With r2SCAN, we obtain for a B19 TiPt(110) slab (Pmma) (7.1 Å thick layer) a density of states within about 0.2 eV of the Fermi level of 0.805 states/eV per atom.

With r2SCAN, we obtain for TaW3Mo2 (P4/mmm) a volume of 16.1 Å³ per atom.